Calculated properties

Compound, System, Theory, Remark, Polar displacement at the film center normalized to the bulk value (along the bulk polar direction) [%], in-plane polar displacement of cations relative to anions at the film centre (magnitude) [Å], "u_cation − u_anion at the slab center, projected on the normal pointing to the positive face [Å]"
"slab model of the orthorhombic Pca21 HfO₂ (011) surface (free-standing, 8 cation layers)", "polar axis c, with 1 × (O²⁻ added on the positive face and O²⁻ taken off on the negative face) per 37 Å² cell", r²SCAN+rVV10, not checked against measurements; it may have no barrier to the lower form; only metastable, 175, 0.322, 0.389